Simulation summary

At the LAK on r2SCAN geometries level, an H atom (of a hydroxyl; nearest O at 0.973 and 2.01 Å; its O has Zn at 1.93 Å (which has 4 O), Zn at 1.98 Å (5 O)) at interstitial H (charge -1; as a hydroxyl; nearest metals Zn at 2.4 Å, Zn at 2.6 Å, In at 2.8 Å, Zn at 3.2 Å and In at 3.3 Å) in low-density amorphous InGaZnO4 (5.53 g/cm³) (remark: such values missed their lab check, which had only other elements; a learned potential made the glass; metals trap two of the electrons, and in HSE06 such forms are almost never as stable as charge +1) shows a quadrupole coupling C_Q of ²H of 0.272 MHz and a field-gradient asymmetry η of 0.04.